Simulation summary

We ran DFT-r2SCAN on cubic Rh2TiGa in No. 225 and found that its unscreened Drude ħω_p is 3.51 eV, its lowest volume plasmon energy E_p is 15.53 eV, its fraction of incident sunlight absorbed by an opaque specimen is 52 %, its visible light transmission (VLT) through a 10 nm film is 24 % and its average interband contribution to Im(ε) in the 800–2500 nm range is 20.

We ran DFT-r2SCAN on tetragonal NiPd9Pt2 in No. 123 and found that its average volume per atom is 14.7 Å³/atom.

When hexagonal TmCuPb in No. 186 is calculated with DFT-r2SCAN, the bulk resistivity times mean free path along the axis where the product is largest is 120 ×10⁻¹⁶ Ω m².

We ran DFT-r2SCAN on triclinic Rb4Nb2Si8O23 in No. 2 and found that its mean atoms-in-molecules (AIM) basin volume for Rb is 27.0 Å³, its mean atoms-in-molecules (AIM) basin volume for Nb is 9.1 Å³, its mean atoms-in-molecules (AIM) basin volume for Si is 2.7 Å³ and its mean atoms-in-molecules (AIM) basin volume for O is 17.3 Å³.

When tetragonal Ag5Sb4 in No. 139 is calculated with DFT-r2SCAN, the nearest-neighbour bond length d(Ag–Sb) is 2.84 Å.

When monoclinic PdPoI2 in No. 11 is calculated with r²SCAN+rVV10, the mean Bader charge on palladium atoms is -0.12 e, the mean Bader charge on polonium atoms is 0.66 e and the mean Bader charge on iodine atoms is -0.27 e.

When monoclinic Cu6Zn2Ga in No. 12 is calculated with DFT-r2SCAN, the σ_abs/V for a small spherical nanoparticle in water at λ = 400–700 nm is 22 μm²/μm³ and the σ_abs/V for a small spherical nanoparticle in water at λ = 700–1350 nm is 1.4 μm²/μm³.

We ran DFT-r2SCAN on orthorhombic HfTi2NiCu2Al3 in No. 38 (remark: metallic, and in good metals electrons carry most of the heat) and found that its Wiedemann–Franz electronic thermal conductivity at 300 K is 16 W/m-K, its Pugh's ratio B/G is 1.82, its longitudinal elastic wave velocity (v_l) is 6.10 km s⁻¹, its sound velocity v_T (shear mode) is 3.44 km s⁻¹, its Debye-averaged speed of sound is 3.82 km s⁻¹, its Debye temperature (Θ_D) is 463 K and its minimum lattice thermal conductivity κ_min is 1.2 W/m-K.